crystal & space group & functional & strongest infrared line wavenumber [1/cm] & maximum IR mode intensity [km/mol] & infrared intensity sum [km/mol] & frequency of the highest polar LO mode [1/cm] \\
\hline
tetragonal Cd$_{2}$GeP$_{4}$Si & I$\bar{4}$ & r2SCAN & 463 & 997 & 2781 & 480 \\